formula & system & theory & remark & net growth per cycle (GPC) of Ru at 100 °C [atoms/nm²] \\
\hline
thermal Ru ALD cycle Ru(EtCp)2/purge/O3/purge/H2/purge on Ru(0001) & doses: 10 Pa for 2 s then 100 Pa for 10 s then 100 Pa for 10 s, with 5 s purges & a mean-field microkinetic model on rev-vdW-DF2 (worse than guessing on published processes) & this model missed its lab check; the model has no sink for the precursor's carbon, so any that stays limits growth; no growth of Ru, with solid RuO2 favoured; that may be false, as this functional puts deposition too far uphill & 0.00 \\